Simulation summary

At the r2SCAN+rVV10 level, the (31-1) surface of monoclinic Sr4SeS3 [#12] (terminated by Sr4SeS3 over Sr4SeS3, from the bulk band edges) shows an electron affinity χ of 2.07 eV. According to r2SCAN+rVV10, the (001) surface of orthorhombic Ba3InP3 [#62] (terminated by half a layer of Ba over Ba, P, P, P, Ba, In, In, Ba, P, P, P, Ba, 2 Ba and Ba, from the bulk band edges) has an electron affinity χ of 1.53 eV.